DFT results

## perovskite CaTiO3 with 1 La and 1 Na both substituting for Ca per 8 formula units, lowest arrangement found, stress-free, space group Pm, pseudocubic axes a ≤ b ≤ c
r²SCAN+rVV10 results
remark: not checked against measurements; the perovskite cell's tilts and polarity may come from its cation order; includes local shifts around the defects
mean Ti polar displacement along the a axis: 0.000 Å
mean polar off-centring of titanium along the b axis: 0.002 Å
c component of the average Ti polar displacement: 0.074 Å

## perovskite (CaTiO3)_8 containing 2 Ca-site Bi and 2 Ti-site Sc, one quasi-random cell, stress-free, space group P1, pseudocubic axes a ≤ b ≤ c
PBEsol results
remark: not checked against measurements; the perovskite cell's tilts and polarity may come from its cation order; includes local shifts around the defects
mean Ti polar displacement along the a axis: 0.057 Å
mean polar off-centring of titanium along the b axis: 0.004 Å
c component of the average Ti polar displacement: 0.015 Å

## rutile cell of 16 TiO2 formula units with substitution of 1 Y for Ti and 1 Cl for O, lowest arrangement found, stress-free, space group Cm, the ideal rutile cell's axes a ≤ b
PBEsol results
remark: not checked against measurements; the rutile cell can't hold a distortion that may lower it; undoped rutile TiO2 comes out much too soft; includes local shifts around the defects
mean Ti polar displacement along the a axis: 0.085 Å
mean polar off-centring of titanium along the b axis: 0.085 Å
c component of the average Ti polar displacement: 0.013 Å

## perovskite PbTiO3, (110) film at 0% biaxial strain, space group P1, pseudocubic axes a ≤ b
PBEsol results
remark: not checked against measurements
mean Ti polar displacement along the a axis: 0.009 Å
mean polar off-centring of titanium along the b axis: 0.282 Å
c component of the average Ti polar displacement: 0.097 Å